brucite-type MnH2O2 | r2SCAN+rVV10 (remark: not the ground state) | magnetic moment per atom: 1.00 μ_B/atom